Computed values

Q: What does r2SCAN give for CsCl-type LiAg (Pm-3m)?
A: The 4d orbital population per Ag atom (occupied states) is 9.9 and the centroid of the occupied Ag 4d PDOS (E$_{F}$ = 0) is -4.95 eV.

Q: What does r2SCAN give for Mn3RuS6 (R-3)?
A: The intraband plasma frequency is 1.94 eV, the root-mean-square Fermi velocity is 2.66 ×10⁵ m/s, the product of resistivity and mean free path is 37.2 ×10⁻¹⁶ Ω m², the minimum plasma energy ħω_p is 1.81 eV, the max. plasma freq. is 2.16 eV and the resistivity × MFP along the best axis is 30.4 ×10⁻¹⁶ Ω m².

Task: estimate the r²SCAN+rVV10 result for AgBiP$_{2}$Se$_{6}$ (No. 148).
Answer: K$_{0}$ 27 GPa

Q: What does r2SCAN give for YVN$_{2}$ (No. 194)?
A: The hole effective mass m$_{h}$* in the (001) plane is 0.46 m0 and the effective hole mass along the crystallographic c axis is 4.1 m0.